Computed values

Calculations on the reaction Zn-O + H2 → Zn-H + H-O of one molecule with one Zn-O bond in amorphous Zn2SiO4 (at one 3.36 Å bond picked for a low transition state, with the attacked Zn bonded to 3 O, and the leaving O to 1 Si and 2 Zn at angles of 65°, 113° and 139° to the bond, before the molecule comes) with r2SCAN+rVV10 (remark: a learned potential made the glass) yield a Bader charge of the attacked Zn of 1.32 e and a Bader charge of the leaving O of -1.47 e.